DFT results

Ca2NI in R-3m by derived from diffusion Monte Carlo on cohesion (with LDA's fixed nodes) and from the RPA on formation and cohesion (on r2SCAN's orbitals) => amount by which the random phase approximation underestimates the cohesive energy 0.25 eV per atom
Mg4(CN2)N2 in Pnma by derived from diffusion Monte Carlo on cohesion (with LDA's fixed nodes) and from the RPA on formation and cohesion (on r2SCAN's orbitals) => amount by which the random phase approximation underestimates the cohesive energy 0.17 eV per atom
AlSiSe3 in P-31m by derived from diffusion Monte Carlo on cohesion (with LDA's fixed nodes) and from the RPA on formation and cohesion (on r2SCAN's orbitals) => amount by which the random phase approximation underestimates the cohesive energy 0.21 eV per atom
ordered MgSe0.75S0.25 in R3m by derived from diffusion Monte Carlo on cohesion (with LDA's fixed nodes) and from the RPA on formation and cohesion (on r2SCAN's orbitals) => amount by which the random phase approximation underestimates the cohesive energy 0.19 eV per atom
AlB3C3 in Pnma by derived from diffusion Monte Carlo on cohesion (with LDA's fixed nodes) and from the RPA on formation and cohesion (on r2SCAN's orbitals) => amount by which the random phase approximation underestimates the cohesive energy 0.41 eV per atom
MgB2C6 in P21/c by derived from diffusion Monte Carlo on cohesion (with LDA's fixed nodes) and from the RPA on formation and cohesion (on r2SCAN's orbitals) => amount by which the random phase approximation underestimates the cohesive energy 0.38 eV per atom
Mg3BN3 in P63/mmc by derived from diffusion Monte Carlo on cohesion (with LDA's fixed nodes) and from the RPA on formation and cohesion (on r2SCAN's orbitals) => amount by which the random phase approximation underestimates the cohesive energy 0.21 eV per atom
MgAl10O16 in R3m by derived from diffusion Monte Carlo on cohesion (with LDA's fixed nodes) and from the RPA on formation and cohesion (on r2SCAN's orbitals) => amount by which the random phase approximation underestimates the cohesive energy 0.28 eV per atom